{"compound": "GaAs", "system": "vacancy–vacancy defect pair (V_Ga–V_As), charge -1, spin 1/2, about Cs symmetry, nucleus: As with 4 Ga at 2.44 to 2.49 Å, 2.47 Å from the atom with the most spin, mean of 2 alike", "method": "r2SCAN on HSE06 geometries", "remark": "this charge is never the stable one; the sign means little, as η is near 1", "eQV_zz/h at the ⁷⁵As nucleus [MHz]": 32.5}
{"compound": "monoclinic HfO2", "space_group": "P21/c", "system": "As on O's site, charge +2, spin 1/2, on the O site with 3 Hf at a mean 2.08 Å, about C1 symmetry, nucleus: As with 1 O at 1.91 Å and 3 Hf at 2.56 to 2.83 Å, part of the defect and with the most spin", "method": "r2SCAN on HSE06 geometries", "remark": "this charge is never the stable one", "eQV_zz/h at the ⁷⁵As nucleus [MHz]": -365, "N↑ − N↓ in the atom's Voronoi cell [electrons]": 0.501}
{"compound": "α-quartz SiO2", "space_group": "P3221", "system": "magnesium–arsenic defect pair (Mg_Si–As_Si), charge 0, spin 1/2, about C1 symmetry, nucleus: As with 4 O at 1.62 to 1.70 Å, part of the defect, 4.19 Å from the atom with the most spin", "method": "HSE06 hybrid DFT", "remark": "HSE06, which gave the structure, may spread the hole too far", "eQV_zz/h at the ⁷⁵As nucleus [MHz]": -91.9, "EFG asymmetry parameter η": 0.19, "N↑ − N↓ in the atom's Voronoi cell [electrons]": 0.000}
{"compound": "monoclinic ZrO2", "system": "substitutional arsenic impurity at the oxygen site, charge +2, spin 1/2, on the O site with 3 Zr at a mean 2.09 Å, about C1 symmetry, nucleus: As with 1 O at 1.90 Å and 3 Zr at 2.58 to 2.86 Å, part of the defect and with the most spin", "method": "r2SCAN on HSE06 geometries", "remark": "this charge is never the stable one", "eQV_zz/h at the ⁷⁵As nucleus [MHz]": -352, "N↑ − N↓ in the atom's Voronoi cell [electrons]": 0.498}